Within DFT-r2SCAN, VKO2F2 in P2_1/m, monoclinic is found to have a mean net atomic charge of K from Bader analysis of 0.91 e, a mean net atomic charge of V from Bader analysis of 2.40 e, a mean net atomic charge of O from Bader analysis of -0.94 e and a mean net atomic charge of F from Bader analysis of -0.71 e.
Within DFT-r2SCAN, Ir2MgSr3O9 in P-3m1, trigonal is found to have a mean net atomic charge of Sr from Bader analysis of 1.64 e, a mean net atomic charge of Mg from Bader analysis of 1.77 e, a mean net atomic charge of Ir from Bader analysis of 2.05 e and a mean net atomic charge of O from Bader analysis of -1.20 e.
Within r2SCAN+rVV10, Bi7La2O14 in P1, triclinic is found to have a mean net atomic charge of La from Bader analysis of 2.21 e, a mean net atomic charge of Bi from Bader analysis of 1.87 e and a mean net atomic charge of O from Bader analysis of -1.25 e.
MgSrK2Sb2 in Pmc2_1, orthorhombic was studied in r2SCAN+rVV10, where its mean net atomic charge of K from Bader analysis equals 0.72 e, its mean net atomic charge of Sr from Bader analysis equals 1.39 e, its mean net atomic charge of Mg from Bader analysis equals 1.48 e and its mean net atomic charge of Sb from Bader analysis equals -2.16 e.
Within DFT-r2SCAN, Os2PuSi2 in I4/mmm, tetragonal is found to have a mean net atomic charge of Pu from Bader analysis of 1.51 e, a mean net atomic charge of Os from Bader analysis of -1.39 e and a mean net atomic charge of Si from Bader analysis of 0.64 e.
Within DFT-r2SCAN, Ni2Hf6N in C2/m, monoclinic is found to have a mean net atomic charge of Hf from Bader analysis of 1.01 e, a mean net atomic charge of Ni from Bader analysis of -2.04 e and a mean net atomic charge of N from Bader analysis of -1.99 e.
Within DFT-r2SCAN, NbGd3O7 in Pc, monoclinic is found to have a mean net atomic charge of Gd from Bader analysis of 2.14 e, a mean net atomic charge of Nb from Bader analysis of 2.83 e and a mean net atomic charge of O from Bader analysis of -1.32 e.
Within r2SCAN+rVV10, C15H10BrClO3S in P-1, triclinic is found to have a mean net atomic charge of C from Bader analysis of 0.04 e, a mean net atomic charge of H from Bader analysis of 0.09 e, a mean net atomic charge of O from Bader analysis of -1.30 e, a mean net atomic charge of S from Bader analysis of 2.71 e, a mean net atomic charge of Br from Bader analysis of -0.05 e and a mean net atomic charge of Cl from Bader analysis of -0.26 e.
Within DFT-r2SCAN, AuAg2La2 in Amm2, orthorhombic is found to have a mean net atomic charge of La from Bader analysis of 1.45 e, a mean net atomic charge of Ag from Bader analysis of -0.85 e and a mean net atomic charge of Au from Bader analysis of -1.19 e.
Within r2SCAN+rVV10, C22H18CuN2O18Yb2 in P-1 is found to have a mean net atomic charge of N from Bader analysis of -1.33 e, a mean net atomic charge of H from Bader analysis of 0.21 e, a mean net atomic charge of Yb from Bader analysis of 2.25 e, a mean net atomic charge of Cu from Bader analysis of 1.21 e, a mean net atomic charge of C from Bader analysis of 0.72 e and a mean net atomic charge of O from Bader analysis of -1.27 e.
Ta2CrHg2Se6 in C2/m, monoclinic was studied in r2SCAN+rVV10, where its mean net atomic charge of Hg from Bader analysis equals 0.06 e, its mean net atomic charge of Cr from Bader analysis equals 1.19 e, its mean net atomic charge of Ta from Bader analysis equals 1.83 e and its mean net atomic charge of Se from Bader analysis equals -0.83 e.
FeHoSi in P4/nmm, tetragonal was studied in DFT-r2SCAN, where its mean net atomic charge of Ho from Bader analysis equals 1.43 e, its mean net atomic charge of Fe from Bader analysis equals 0.03 e and its mean net atomic charge of Si from Bader analysis equals -1.46 e.